| Crystal | Symmetry | Case | Functional | Result |
|---|---|---|---|---|
| Bi₄Ni₆O₁₉ | I23, No. 197 | - | r2SCAN meta-GGA | energy of formation -0.99 eV/atom |
| CuScHf₃Ge₄Se₁₂ | P2₁, No. 4 | scheme: MBD-FI, parts: layers | HSE06+MBD-FI (on r²SCAN+D4's structures) | exfoliation energy in HSE06+MBD-FI 29.3 meV/Å² |
| Mn₂FeH₆ | Fm3̄m, No. 225 | - | HSE06 hybrid DFT | computed band gap 3.57 eV |
| Mo2Pt | P21/m | - | r2SCAN meta-GGA | density 13.89 g/cm³; energy above competing phases 85 meV/atom; cohesive energy 5.79 eV/atom; states at Fermi level 0.60 per eV per atom |
| BaZnOTe | Cmcm, No. 63 | - | r2SCAN meta-GGA | net moment 0.00 μB/atom |
| RaS | Cmcm, No. 63 | - | DD-r²SCANH with spin-orbit coupling | excess of the least direct gap over the band gap by DD-r2SCANH 0.00 eV |
| Ca2BeZn3P4 | P-3m1 | (0001) surface | the study of adsorption in HSE06+D4 (starting from r²SCAN's structures) | adsorption energy of NH3 by HSE06+D4 -1.26 eV |
| LaFeGe2O7 | C2 | - | r2SCAN meta-GGA | shear modulus 38 GPa; Young's modulus 100 GPa |
| ordered W₀.₇₅Mo₀.₂₅C | P6̄m2, No. 187 | - | DFT (PBEsol) | bulk modulus 401 GPa |
| Ni₅BeB₂ | I4/mcm, No. 140 | - | r2SCAN meta-GGA | energy of formation -0.28 eV/atom |
| ZnAuF₇ | Imma, No. 74 | - | HSE06 hybrid DFT | computed least direct gap 3.30 eV; computed band gap with spin-orbit coupling 3.26 eV |
| Bi₃OTe₃(101̄1) surface | P6₃/m, No. 176 | - | r²SCAN+rVV10 | work function 3.86 eV |